{"formula": "HNNa2O4", "sg": "P1", "xc": "r²SCAN+rVV10", "cohesive energy of the solid [eV per atom]": 3.77}
{"formula": "Ge2LiP2", "sg": "R-3m", "xc": "r²SCAN+rVV10", "cohesive energy of the solid [eV per atom]": 3.61, "electronic density of states at the Fermi level N(E_F) [per eV per atom]": 0.211}
{"formula": "ordered Ga0.5Al1.5O3", "sg": "Pna21", "case": "spin polarisation off", "xc": "DFT (r2SCAN)", "cohesive energy of the solid [eV per atom]": 6.03}